{"compound": "low-density a-InGaZnO4 (ρ = 4.75 g/cm³)", "system": "O atom (bonded to 2 In and 1 Ga at 1.84 to 2.13 Å), melt-quench model no. 3, without defects", "method": "HSE06 on r²SCAN geometries", "remark": "such values missed their lab check; a learned potential made the glass", "quadrupole coupling C_Q of ¹⁷O [MHz]": 5.33}
{"compound": "the gas-phase dissociative ionization e⁻ + GeH2Ph → GeHPh + H⁺ + 2 e⁻", "method": "r²SCAN-D4//ωB97X-D3(BJ)", "remark": "not checked against measurements", "thermochemical threshold energy at 0 K [eV]": 16.05}
{"compound": "fluorinated (111) surface of cubic bixbyite In2O3, 3.4 F atoms/nm²", "system": "ligand transfer F* + SiHCl(CH3)2 → H* + SiFCl(CH3)2, which hands H to a top In atom (originally bonded to 3 O and 3 F), 1.78 nm^2 surface supercell", "method": "r²SCAN+rVV10", "zero-point correction to the activation barrier (from the adsorbed state) [eV]": -0.03, "zero-point correction to the transition-state energy (relative to the separated reactants) [eV]": 0.01, "zero-point correction to the adsorption energy before reaction [eV]": 0.03, "zero-point correction to the reaction energy (from the separated reactants to the separated products) [eV]": -0.05}
{"compound": "the reaction CCHCCHCHCC* → CHCCHCHCC* + C* on Ru(10-11)", "method": "harmonic transition-state theory on RPBE//rev-vdW-DF2", "log10 of the forward rate constant in s⁻¹ (200 °C)": 3.7, "log10 of the forward rate constant in s⁻¹ (300 °C)": 5.4, "log10 of the forward rate constant in s⁻¹ (400 °C)": 6.6, "log10 of the backward rate constant in s⁻¹ (300 °C, per site at unit coverages)": -0.3}
{"compound": "SiClI3 adsorbate on NbSi2(10-12), Si-terminated", "method": "rev-vdW-DF2", "zero-point energy change on adsorption [eV]": 0.01, "net Bader charge on the adsorbate [e]": -0.06, "work function change on adsorption (one adsorbate per 1.53 nm²) [eV]": -0.34, "highest harmonic wavenumber of the adsorbate [cm-1]": 528}
{"compound": "In-Ga-Zn oxide (amorphous, 1:4:1 metal atomic ratio)", "system": "Zn atom (bonded to 4 O at 1.89 to 2.14 Å), melt-quench model no. 1, without defects", "method": "r²SCAN with semicore states", "remark": "such values missed their lab check; a learned potential made the glass", "quadrupole coupling C_Q of ⁶⁷Zn [MHz]": 19.6}
{"compound": "a 2-atom Ir cluster on Si(100)-(2×1), with one NH2 and one H on each dimer, and every NH2 on the same side of the row", "system": "lowest form found, including any reaction with the surface", "method": "r²SCAN+rVV10", "remark": "this method missed its lab check; an atom lies within the surface; it reacts with the surface, and a lower structure may well be missing", "binding energy per atom against isolated adatoms (positive if bound) [eV]": 0.16, "energy per atom relative to the bulk metal [eV]": 1.26, "binding energy per atom against free atoms (positive if bound) [eV]": 6.32}
{"compound": "gas-phase dissociative electron attachment e⁻ + BCl3(SMe2) → BCl3⁻ + Me2S", "method": "ωB97M-V//ωB97X-D3(BJ)", "remark": "not checked against measurements", "thermochemical threshold energy at 0 K [eV]": 0.24}
{"compound": "monoclinic (P21/c) Hf0.5Zr0.5O2 with Y on 3.12% and Gd on 3.12% of cation sites and compensating vacancies on 1.56% of O sites", "system": "relaxed lattice parameters and positions (zero stress), one Hf15Zr15YGdO63 SQS, no configurational averaging", "method": "DFT (LDA)", "remark": "not checked against measurements", "mean optical permittivity": 5.05}
{"compound": "2H-tungsten diselenide", "system": "Re-for-W substitution, 2H polytype, at the measured lattice, charge +1, atom: Se with 1 Re at 2.51 Å and 2 W at 2.52 Å, 2.5 Å from the defect", "method": "DFT-r2SCAN", "Bader charge of Se (ground state) [e]": -0.44, "change in the Bader charge of Se (from the perfect crystal) [e]": 0.10}
{"compound": "gas-phase dissociative ionization e⁻ + n-C4H10 → CH3CHCH2CH3⁺ + H + 2 e⁻", "system": "parent molecule: butane", "method": "CCSD(T)//ωB97X-D3(BJ)", "thermochemical threshold energy at 0 K [eV]": 11.42}
{"compound": "a-SiO2 (4.1 OH/nm²)", "system": "reaction [C2H3O2]* + Hf(NMe2)4 → NMe2* + [C2H3O2]Hf(NMe2)3 (Hf(NMe2)4 = tetrakis(dimethylamido)hafnium) at a full inhibitor layer of acetic acid (bound by AcOH + OH* → C2H3O2* + H2O; 3.4 per nm²), simulation cell cross-section 1.45 nm²", "method": "HSE06-D3(BJ)//r²SCAN+rVV10", "remark": "not checked against measurements; from a constrained structure, not a true saddle; one patch of a glass that a learned potential made; the slab has a lower form", "transition-state energy (relative to the separated reactants) [eV]": -0.78, "activation barrier (from the adsorbed state) [eV]": 0.19}